Computed values

Compound  Symmetry  Case  Functional  Remark  Result
sinoite (Si2N2O)  -  V(N) center, charge -2, spin 1/2, about C1 symmetry, nucleus: N with 3 Si at 1.68 to 1.88 Å, 1.88 Å from the atom with the most spin  DFT-HSE06  -  isotropic ¹⁴N hfcc 39.7 MHz; nitrogen-14 anisotropic hyperfine parameter (A∥ − a)/2 1.72 MHz; ¹⁴N quadrupole coupling constant e²qQ/h -1.93 MHz; quadrupole asymmetry parameter 0.40; integrated spin magnetization in the atom's Voronoi volume 0.050 electrons; site-projected net spin of s character (PAW sphere) 0.012 electrons
rutile SnO2  P42/mnm  N on O's site next to N on O's site, in its lowest form at each charge  DFT-HSE06  the supercell may bias an open shell's anisotropy; not checked against measurements  ΔEf (q = 0) at a hydrostatic volume change ΔV/V0 = -1.5% 117 meV; ΔEf (q = 0) at a hydrostatic volume change ΔV/V0 = +1.5% -113 meV; ΔE_form (-2% biaxial strain, (001) plane, q = 0) 207 meV; ΔE_form (+2% biaxial strain, (001) plane, q = 0) -170 meV; formation energy at -1% strain under [100] uniaxial stress relative to the unstrained crystal, charge state 0, energetically most favourable orientation 16 meV; formation energy at +1% strain under [100] uniaxial stress relative to the unstrained crystal, charge state 0, energetically most favourable orientation -23 meV
3R-stacked bilayer MoSe2 (AbA BcB)  -  compressive normal stress of 1 GPa across the layers, letters run bottom to top, capital letters denote anions  HSE06-D3(BJ) on r2SCAN+rVV10 geometries  not checked against measurements  dipole potential step (upper vacuum relative to lower vacuum) -61.0 mV
tetragonal (P42/nmc) Hf0.5Zr0.5O2 with Si on 12.5% of the cation sites  -  stress-free, one quasi-random Hf14Zr14Si4O64 cell  r2SCAN+rVV10  the tetragonal cell is distorted, and is tetragonal only on average  O effective coordination number 2.7; mean bond length around O 2.014 angstrom
cubic TiRh3  Pm-3m, No. 221  monocrystalline with (111) top facet, current flow along [10-1], zero surface specularity  r2SCAN + a Boltzmann size-effect model  not checked against measurements; its bulk resistivity comes from a calculation that missed its lab check  electrical resistivity at T = 295 K for a square cross-section interconnect line with 5 nm width 27.0 μΩ-cm; electrical resistivity at T = 295 K for a square cross-section interconnect line with 10 nm width 19.4 μΩ-cm; electrical resistivity at T = 295 K for a square cross-section interconnect line with 20 nm width 15.5 μΩ-cm
zinc-blende GaAs  F-43m  interstitial As, in its lowest form at each charge  DFT-HSE06  -  E_f(strained) − E_f(unstrained) for q = +1 at EF = E_VBM, hydrostatic ΔV/V0 = -1.5% 206 meV; E_f(strained) − E_f(unstrained) for q = +1 at EF = E_VBM, hydrostatic ΔV/V0 = +1.5% -200 meV; strain-induced change in formation energy of the defect in charge state +1 with the Fermi level at the valence band maximum, most favourable orientation, (001) biaxial strain of -2% 111 meV; strain-induced change in formation energy of the defect in charge state +1 with the Fermi level at the valence band maximum, most favourable orientation, (001) biaxial strain of +2% -311 meV; strain-induced shift in formation energy for the lowest-energy defect orientation, uniaxial stress along [110], -1% strain, q = +1, EF = E_VBM 60 meV; strain-induced shift in formation energy for the lowest-energy defect orientation, uniaxial stress along [110], +1% strain, q = +1, EF = E_VBM -89 meV
YRu4Sn6  I-42m  r2SCAN structure  LAK + Boltzmann transport with a constant mean free path  the same calculation in r2SCAN missed its lab check  Hall carrier density at 295 K from the absolute value of the average Hall coefficient 1.26 ×10²² cm⁻³; Hall mobility per nm of mean free path at 295 K 1.24 cm²/Vs
Mo(PF2)2(PF3)2* → Mo(PF2)2(PF3)* + PF3* on Mo(110)  -  -  harmonic transition-state theory on optB88-vdW//rev-vdW-DF2  the same calculation in rev-vdW-DF2 missed its lab check on barriers; only an estimate, as no saddle converged  base-10 logarithm of the forward reaction rate constant in s⁻¹ at 200 °C 6.9; base-10 logarithm of the forward reaction rate constant in s⁻¹ at 300 °C 8.1; base-10 logarithm of the forward reaction rate constant in s⁻¹ at 400 °C 9.0